First-principles data

F2 adsorbed on bare cubic TaN(100), distorted, coverage 0.65 per nm², reacted: split into 2 × F (on Ta), 1 F-F bond opened / vdW-DF2 (remark: the thin slab distorts; the surface is metastable, as it has a lower form) / shortest bond from adsorbate F to surface Ta 1.93 Å